Calculated properties

Compound	Symmetry	System	measured	Functional	Cohesion energy [eV atom⁻¹]
Ag$_7$AsS$_6$	P2$_1$3	-	-	r2SCAN	3.04
rock-salt NaF	Fm-3m	on the r2SCAN structure	cohesive energy = 181.8 kcal/mol (experimental atomization energy per formula unit)	diffusion Monte Carlo	3.96
ZrCuRbS$_3$	Cmcm	-	-	r2SCAN	4.69
Ba2YCu3O7	Pmmm	-	-	r2SCAN	5.10
HgGdCsSe$_3$	Cmcm	-	-	r2SCAN+rVV10	3.77
TaTlS$_3$	Pnma	-	-	r2SCAN+rVV10	4.94
potassium telluride	Fm$\bar{3}$m	-	cohesive energy = 2.52 eV per atom (heats of formation)	r2SCAN+rVV10	2.65
β-cadmium tellurite	-	-	-	r2SCAN	3.61
B2 OsTi	Pm$\bar{3}$m	-	-	r2SCAN	7.21
X2 phase yttrium orthosilicate	-	-	-	r2SCAN+rVV10	7.17
calcite-type manganese carbonate	-	-	-	r2SCAN	5.61